Calculated properties

| formula | space group | case | method | remark | result |
|---|---|---|---|---|---|
| Al-doped, O-deficient tetragonal HfO2 (P42/nmc) with Al on 6.25% of cation sites and compensating vacancies on 1.56% of O sites | - | clamped to the polar phase's (001) plane at -3% biaxial strain, in its own lowest orientation, one quasi-random Hf30Al2O63 cell | r2SCAN | the same calculation in r2SCAN+rVV10 missed its lab check; the tetragonal cell is distorted, and is tetragonal only on average | mean static k value at fixed strain 26.6; out-of-plane static dielectric constant at fixed strain, with the fourfold axis along the film normal 20.5; minimum principal static dielectric constant (clamped, constant strain) 19.8; intermediate principal clamped static permittivity ε^S 28.9; ε_max^S (static, largest principal value) 31.0 |
| wurtzite AlN with Ca on 16.7% of the cation sites and Ta on 8.33% of the cation sites | - | stress-free, one quasi-random Al36Ca8Ta4N48 cell | HSE06 on r2SCAN+rVV10 geometries | this method missed its lab check | calculated bandgap (counting any defect levels) 2.8 eV |
| α-cristobalite SiO2(101) with 4.9 single silanols per nm² | - | Zr atom (in C6H20HfN3O3Zr; bonded to 3 O, and to 2 O of the surface) of the adsorbed product of the step Zr-O-H* + Hf(NMe2)4 → Zr-O-Hf(NMe2)3* + HNMe2 (earlier: ZrCl4 binds at O-H and loses Cl as HCl, then H2O replaces the grafted group's Cl with OH, releasing HCl (three times)), coverage 0.61 per nm² | r2SCAN ΔSCF on r2SCAN+rVV10 geometries | its lab check passed, but had no case like this; its calibration, in a metal, may not carry over; the product may have lower forms; less sure, as electrons probably drifted into a level that the hole pulls down; less sure for a transition metal in a compound | EB(Zr 3d5/2) (adsorbate-free surface E_vac = 0, calibrated to one experimental line) 187.76 eV |
| Al2NiSc | Cmcm | - | r2SCAN + spin-orbit coupling | not checked against measurements | ballistic-limit conductance per cross-sectional area, current crossing the (001) plane 0.344 ×10¹⁵ S/m²; ballistic-limit conductance per cross-sectional area, current crossing the (100) plane 0.554 ×10¹⁵ S/m²; ballistic-limit conductance per cross-sectional area, current crossing the (010) plane 0.415 ×10¹⁵ S/m²; ballistic-limit conductance per cross-sectional area, current crossing the (110) plane 0.559 ×10¹⁵ S/m²; ballistic-limit conductance per cross-sectional area, current crossing the (101) plane 0.506 ×10¹⁵ S/m²; ballistic-limit conductance per cross-sectional area, current crossing the (011) plane 0.404 ×10¹⁵ S/m² |
| GaAs | F-43m | Si on As's site at the extrinsic stacking fault on (111), charge -1, relative to its site in the bulk on the polar fault's lower-energy side | PBEsol on rescaled r2SCAN geometries (VASP) | not checked against measurements; uncertain by about 0.005 eV from the potential step across the fault | E_site at d = 1.2 Å from the fault center (cation-face side, cubic layer) 0.009 eV; E_site (hexagonal stacking, 2.0 Å from the fault midplane toward the anion face) 0.023 eV; relative defect energy ΔE at a cubic (k) site 5.3 Å from the fault mid-plane towards the anion-polar face 0.008 eV |
| Ge | - | Co_Ge | HSE06 | a further charge may be stable; this method missed its lab check | maximum stable charge state 0.00 e |
| monoclinic HfO2 | - | Os_Hf, net spin 2 μB at charge 0 and 1 μB at charge -1 | DD-r2SCAN | such values missed their lab check | vertical emission energy for radiative electron capture at charge state 0 1.71 eV; vertical excitation energy from the defect level to the CBM, initial charge state -1 3.49 eV |
| dissociation of gas-phase GeF4(PH3) on electron capture into neutral F and a loose fragment complex of overall formula GeF3(PH3)⁻ | - | - | r2SCAN-D4//ωB97X-D3(BJ) | not checked against measurements | thermochemical onset at 0 K 1.49 eV |
| splitting of CNC(CH2)NC* into CH2CNC* and CN* on the (0001) face of ruthenium with preadsorbed nitrogen at 3.9 × 10¹⁴ cm⁻² | - | 1.02 nm² cell | RPBE//rev-vdW-DF2 | the layer rearranges into a higher form than its reference, and a lower one may exist; the search may have missed a lower arrangement of the layer | transition-state energy relative to the adsorbed reactant 1.08 eV; reverse barrier referenced to the products adsorbed separately 0.96 eV; change in apparent activation energy relative to the clean surface, both measured from the gas phase 1.20 eV |
| two-HF pathway for Si–N cleavage of the silicon nitride model cluster Si(NH2)3-NH2 in water | - | 3 further explicit waters, etchant at 1 mol/L, its parts already together, associative path | PBE0-D3(BJ)/SMD//B3LYP-D4 | this method missed its lab check | Gibbs energy ΔG of the post-reactive complex relative to the reactants at infinite separation (25 °C) -117.7 kJ/mol |
| gaseous ZrCl(NMe2) | - | name: chloro(dimethylamido)zirconium | PBE0-D3(BJ)//ωB97X-D3(BJ) | not checked against measurements | vertical detachment energy (VDE) of the anion 0.75 eV |
| aqueous Ga(OH)2(H2O)-AsH2 + OH⁻ reaction (Ga–As cleavage, GaAs cluster model) | - | 6 further explicit waters, etchant at 1 mol/L, hydrolysis | ωB97M-V/C-PCM//B3LYP-D4 | this method missed its lab check; includes the metal's uptake of water; the metal may hold too few waters | G(reactant complex) − G(separated reactants) at 25 °C -69.6 kJ/mol; Gibbs energy of the intermediate relative to the separated reactants (with the bond broken and no new group other than water on the metal, 25 °C) 8.5 kJ/mol; Gibbs free energy of the second transition state (H transfer) relative to the separated reactants at 25 °C 8.7 kJ/mol; Gibbs energy ΔG of the post-reactive complex relative to the reactants at infinite separation (25 °C) -57.9 kJ/mol |